Computed values

## HgCd2Se2S (Cmc21)
HSE results
theoretical least direct gap: 1.20 eV

## orthorhombic Rb$_2$SnO$_2$ (P2$_1$2$_1$2$_1$)
HSE results
theoretical least direct gap: 3.02 eV